First-principles data

r2SCAN+rVV10 on rescaled r2SCAN geometries run on hexagonal niobium disilicide (NbSi2) [P6222], V_Nb–C complex (remark: not checked against measurements) finished: log₁₀ c_v for 50% C trapping at 100 °C (c_v in vacancies per host atom) = -15.0, log₁₀ c_v for 50% C trapping at 400 °C (c_v in vacancies per host atom) = -8.8, log₁₀ c_v for 50% C trapping at 800 °C (c_v in vacancies per host atom) = -5.8